First-principles data

1. SrZn2Bi2 in I4/mmm: r²SCAN+rVV10 worst-axis resistivity scaling figure of merit ρ0 × λ 152 ×10⁻¹⁶ Ω m²
2. Nd3Pd6Sb5 in Pmmn: r²SCAN worst-axis resistivity scaling figure of merit ρ0 × λ 37.7 ×10⁻¹⁶ Ω m²
3. LaNi2B in P6_222: r²SCAN worst-axis resistivity scaling figure of merit ρ0 × λ 26.1 ×10⁻¹⁶ Ω m²
4. VNi5Pt2 in Pbam: r²SCAN worst-axis resistivity scaling figure of merit ρ0 × λ 16.5 ×10⁻¹⁶ Ω m², current spin polarization 41 %